We ran r2SCAN on r2SCAN+rVV10 geometries on a surface As atom (bonded to 3 Ga, and to Mo of the adsorbate; 0.2 Å below the adsorbate-free surface's top heavy atom) beside intact adsorbed MoF6 on pristine GaAs (110) facet (adsorption density 0.74 nm⁻²) and found that its atoms-in-molecules (AIM) charge on As in the ground state is -0.56 e and its net Bader charge of the core-ionized arsenic atom, core-hole charge included is -0.69 e.